Formula	Functional	Calculated bandgap [eV]	measured
gamma-InSe	HSE06+D3(BJ)	1.15	band gap = 1.32 eV (rhombohedral, indirect)